Computed values

At the r²SCAN+rVV10 level, ferroelectric orthorhombic (Pca2_1) Hf₀.₅Zr₀.₅O₂(111) sandwiched between short-circuited Pt(111) electrodes (6 cation planes thick, ordered alloy, fcc Pt strained to fit the film, abrupt single-domain model, polarization counted from cubic fluorite, polarized from bottom to top, with one O vacancy just under cation plane 2 from the bottom (by its place in the cubic fluorite), on a site that is fourfold in the bulk, one per 45 Å², neutral cell) (remark: not checked against measurements; an electrode reconstructed) shows a number of electrons that the defect gives the bottom electrode's own atoms (Bader) of 1.09 and a number of electrons that the defect gives the top electrode's own atoms (Bader) of -0.10.